DFT results

crystal; space group; functional; result
La₆Si₂PBr₃; C2/m; r²SCAN+rVV10; "electrons per atom (filled shells, La 5d) 2.1; band centre from the Fermi level (filled shells, La 5d) -2.33 eV; electrons per atom (filled shells, La 4f) 0.1; band centre from the Fermi level (filled shells, La 4f) -2.02 eV; electrons per atom (filled shells, Si 3p) 2.9; band centre from the Fermi level (filled shells, Si 3p) -1.60 eV"
AgHf4N3; R-3m; hybrid DFT (HSE06); computed band gap 0.0 eV